Simulation summary

formula  case  theory  remark  fragmentation energy into adsorbed clusters of 4 and 2 atoms [eV]
Nb_6 cluster on monolayer MoSe2  lowest-energy structure found, unreacted with the surface  r2SCAN+rVV10  this method missed its lab check; rests on an intact structure that is metastable against reacting with the surface  4.83